Simulation summary

According to r2SCAN+rVV10, initially bare Cu2O(111), after replacing 2.4 O per nm² by 2 Cl each (1.24 nm² cell) (remark: a rebuilt layer, which a real surface needn't reach; from a provisional projection) has an ICOHP prior to modification, averaged over the intact Cu–Cu back bonds of a lifted surface Cu that ends up bound to 3 added Cl of -1.32 eV and an average ICOHP of the intact back bonds to Cu after modification, for a lifted surface Cu atom bonded to 3 added Cl of -0.70 eV.